Formula	Symmetry	System	experiment	Method	Remark	Result
Si (silicon)	-	Re interstitial defect, μ_tot(q = 0) = 1 μB, μ_tot(q = -1) = 2 μB	Si (Fd-3m): defect level below the conduction band 0.07 eV (for Re, acceptor, interstitial, DLTS), defect level below the conduction band 0.07 eV (for Re, acceptor, probably interstitial)	hybrid DFT (HSE06)	the spin is unsure	transition level above valence band (0/-1) 1.08 eV; transition level below conduction band (0/-1) 0.06 eV
N at the Ru(0001)/TiN(001) coincidence interface	-	area per solute 1.01 nm², supercell with 16:11 surface cells, rotation angle 4.3°, in-plane strains in TiN of 3.1% and -0.2%	-	DFT (r2SCAN)	not checked against measurements; an idealized interface, with no sites tried inside the TiN	free-surface segregation energy from an interstitial site in bulk Ru (negative if bound) (solute on the TiN fracture surface) -0.97 eV
methylated amorphous SiO2 (a model of SiOCH), with 2.8 Si-CH3 and 1.4 OH per nm²	-	reaction C4H11O3Si* + H* → C4H10 + H2O3Si* at a full inhibitor layer of butyltrihydroxysilane (bound by Si(nBu)(OH)3 → SiC4H11O3* + H*; 2.8 per nm²), 1.45 nm² cell	-	ωB97M-V//r²SCAN+rVV10	r2SCAN+rVV10 missed its lab check on layers' densities and losses; one patch of a glass that a learned potential made; the slab may have a lower form	activation barrier 2.66 eV; reaction energy (to the adsorbed products) -0.85 eV; reaction energy (to the separated products) -0.35 eV; desorption energy of the gaseous product 0.50 eV
reaction In(OH)₂(H₂O)-AsH₂ + CH3COOH (aq, In-As cleavage, InAs cluster model)	-	microsolvated by 3 extra waters, 1 mol/L etchant, metal binds the entering ligand first	-	PBE0-D3(BJ)/SMD//B3LYP-D4	this method missed its lab check; the vibrations don't confirm a saddle; includes the metal's uptake of water; the metal may hold too few waters	Gibbs energy of the fourth transition state relative to the separated reactants (In-As breaks, 25 °C) 29.2 kJ/mol
Cl-terminated Ge(111) (one Cl per surface Ge atom)	-	etch step (*Ge)3GeCl + HF(g) → (*Ge)2GeClF + *GeH (HF breaking the Ge-Ge back bond), lateral cell size: 1.25 nm²	-	r²SCAN+rVV10	not checked against measurements	adsorption energy before reaction (negative if bound) -0.17 eV; reaction energy (from the separated reactants to the product) 0.91 eV
clean Pt(111) surface	-	reaction Hf(NMe2)4 → Hf(NMe2)3* + NMe2* (Hf(NMe2)4 = tetrakis(dimethylamido)hafnium) at a full inhibitor layer of butanethiol (bound by BuSH → C4H9S* + ½ H2; 5.4 per nm²), less one molecule per cell,, at a gas pressure of 10 Pa, in a 1.67 nm² simulation cell	-	transition-state theory on r²SCAN+rVV10	not checked against measurements; a surface atom is drawn up, over an unknown barrier; an unconfirmed saddle; the inhibitors move aside, over an unknown barrier; the product can fall back, so it assumes a further step that takes 1 s; with estimated vibrations	log10 of the net rate per site in s⁻¹, ignoring competing reactions (150 °C) -34.1; log10 of the net rate per site in s⁻¹, ignoring competing reactions (250 °C) -31.1; log10 of the net rate per site in s⁻¹, ignoring competing reactions (350 °C) -29.0
low-density a-InGaZnO₄ model with ρ = 5.24 g·cm⁻³	-	H atom (neighbours Zn at 1.60 Å (which has 3 O); nearest O at 2.71 and 2.73 Å) at interstitial H (charge -1; as H on metal; nearest metals Zn at 1.6 Å, Zn at 2.6 Å, Ga at 2.7 Å, Zn at 3.1 Å and In at 3.1 Å)	-	DFT (r2SCAN)	such values missed their lab check, which had only other elements; a learned potential made the glass; usually not the lowest form at this charge	quadrupole coupling C_Q of ²H 0.056 MHz; field-gradient asymmetry η 0.04
SiO adsorbed on an aluminum-terminated γ-TiAl(110) slab	-	-	-	RPBE//rev-vdW-DF2	the same calculation in rev-vdW-DF2 missed its lab check on binding energies; some starts fell apart, so it may be short-lived	harmonic free energy of adsorption at 10 Pa (200 °C) -1.05 eV; harmonic free energy of adsorption at 10 Pa (300 °C) -0.80 eV; harmonic free energy of adsorption at 10 Pa (400 °C) -0.56 eV
gaseous GeHMe2Cl	-	name: chlorodimethylgermane	-	PBE0-D3(BJ)//ωB97X-D3(BJ)	not checked against measurements; the ion is at best metastable	anion vertical detachment energy 2.06 eV
wurtzite Al₀.₇₅Sc₀.₂₅N doped with 8.33% B on the cation sites	-	(0001) film, biaxial strain ε = +1%, one quasi-random cation arrangement in an Al₃₂Sc₁₂B₄N₄₈ cell	-	HSE06 on r²SCAN+rVV10 geometries	this method missed its lab check	calculated band gap (counting any defect levels) 3.28 eV
3C-silicon carbide	#216	Cd atom occupying a Si lattice site	-	DFT (r2SCAN)	the spin is unsure	unpaired electrons (charge +1) 3; unpaired electrons (charge 0) 2; unpaired electrons (charge -1) 1; unpaired electrons (charge -2) 0.0; local moment on the Cd atom (charge 0, in its PAW sphere) 0.14 μB; local moment on the Cd atom (charge -1, in its PAW sphere) 0.07 μB
clean Ru(0001) surface	-	reaction WCl5 → WCl3* + Cl* + Cl* (in which further bonds part too), at a gas pressure of 10 Pa, in a 1.01 nm² simulation cell	-	transition-state theory on rev-vdW-DF2//r²SCAN+rVV10	this method missed its lab check on sticking probabilities	Arrhenius activation energy of the reaction from the adsorbed state (250 °C) 0.17 eV; log10 of the rate constant of the reaction from the adsorbed state in s⁻¹ (250 °C) 11.1; log10 of the reaction probability per collision (250 °C) 0.0